Simulation summary

According to ωB97M-V/SMD//B3LYP-D4, Si–N bond cleavage by aqueous OH⁻ in the silicon nitride cluster model SiF3-N(SiH3)2 (with 1 more explicit water and 1 M etchant, adduct-forming associative path) (remark: this method missed its lab check; with so few waters the separated reactants lie too high, so the etchant seems too reactive) has an electronic energy of the reactant complex relative to the separated reactants of -17.1 kJ/mol, an electronic energy of the intermediate relative to the separated reactants (adduct) of -175.0 kJ/mol, an electronic energy of the second transition state relative to the separated reactants (Si-N breaks and 2 H transfers) of -73.9 kJ/mol and an electronic energy of the product complex relative to the separated reactants of -187.2 kJ/mol.

At the optB88-vdW on rev-vdW-DF2 geometries level, an ordered monolayer of the amine C10H6F17N (R-NH2 → RNH2*, R = 1H,1H,2H,2H-perfluorodecyl) on bare TiN(100) (3.74 molecules per nm², 2 per cell) (remark: this kind of calculation missed its lab check; such changes were mostly too negative; noisy by about 0.05 eV) shows a change in work function on coating of -0.17 eV.

At the r²SCAN level, a pair made of antisite As on the Ga sublattice and a substitutional Mg impurity at the Ga site in cubic GaAs (lowest-energy configuration for each charge state) shows a lowest principal value of the elastic dipole (positive if it expands the crystal) (charge +1, Fermi level at the valence band top) of 5.2 eV, a middle principal value of the elastic dipole (positive if it expands the crystal) (charge +1, Fermi level at the valence band top) of 5.7 eV and a highest principal value of the elastic dipole (positive if it expands the crystal) (charge +1, Fermi level at the valence band top) of 5.8 eV.

At the LDA level, non-centrosymmetric orthorhombic Pca21 ZrO2 co-substituted with N on 1.56% of the anion positions and H on 1.56% of the anion positions (no applied stress, Zr32O62NH supercell, polarization reversed uniformly by way of the tetragonal phase) (remark: not checked against measurements) shows a switching barrier of 35.1 meV per formula unit, an energy of the reversed state relative to the start, with the dopants left in place of 2.3 meV per formula unit and a spontaneous polarization (half the charge switched along c) of 54.7 μC/cm².

According to HSE, a pair made of a substitutional Cl impurity at the O site and interstitial F in monoclinic ZrO2 in P2_1/c (charge -1, spin 1/2, on the O site with 3 Zr at a mean 2.09 Å, about C1 symmetry, nucleus: Zr with 7 O at 2.06 to 2.28 Å, 3.16 Å from the atom with the most spin) (remark: not checked against measurements) has a quadrupole coupling eQVzz/h of ⁹¹Zr of -9.93 MHz and a field-gradient asymmetry η of 0.16.

At the r²SCAN level, a Si dangling bond (backed by two O and one Si) near the interface of SiO2 on Si(001) (model 2) (0.9 Å into the amorphous SiO2 from interface 1, total charge 0, reaction: Si-H → bare Si + H in a nearby bond) (remark: one path at one site in one model; the climb out of an intermediate well exceeds this barrier; more than one step, with one saddle converged; the same calculation in HSE06 missed its lab check) shows a reverse barrier of 0.41 eV.

According to r2SCAN+rVV10, polar o-ZrO2 co-doped with cation-site Y (3.12%) and anion-site Cl (1.56%) (fully relaxed Zr31YO63Cl supercell, one special quasi-random structure) has a mean Born effective charge of Y of 4.04 e, a mean Born effective charge of Zr of 5.36 e, a mean Born effective charge of O of -2.68 e and a mean Born effective charge of Cl of -1.16 e.

At the r2SCAN with half a core hole level, an O atom (neighbours Ga at 1.82 Å (which has 4 O), Ga at 1.87 Å (4 O), Zn at 2.01 Å (5 O)) in amorphous In-Ga-Zn-O (In:Ga:Zn = 2:1:2) (defect-free quenched configuration #5, spectral broadening 1 eV, measured ZnO peak used as the energy calibration standard) (remark: not checked against measurements; a learned potential made the glass) shows a peak cross-section of the O K-edge absorption (1st of 2 peaks) of 1.41 Mb and a peak cross-section of the O K-edge absorption (2nd of 2 peaks) of 0.53 Mb.